Simulation summary

Formula; Space group; Method; Elastic stiffness coefficient c11 [GPa]; Elastic stiffness coefficient c12 [GPa]; Elastic stiffness coefficient c13 [GPa]; Elastic stiffness coefficient c33 [GPa]; Elastic stiffness coefficient c44 [GPa]
CaMg2Hg2; #139; PET-MAD-S 1.6 (machine-learned potential); 43.59; 45.99; 37.18; 85.10; 21.74